DFT results

- amorphous-phase InGaZnO4, Ga atom (bonded to 5 O; 3.17 Å from the defect) at interstitial H (charge -1; as a hydroxyl; nearest metals In at 2.4 Å, Zn at 2.5 Å, Ga at 2.6 Å, Zn at 2.9 Å and In at 3.0 Å): r²SCAN (remark: such values missed their lab check; a learned potential made the glass; the structure isn't a minimum in HSE06; it may ionize in a larger cell; metals trap two of the electrons, and in HSE06 such forms are almost never as stable as charge +1) nuclear quadrupole coupling constant C_Q of ⁷¹Ga -14.5 MHz, electric field gradient asymmetry parameter 0.47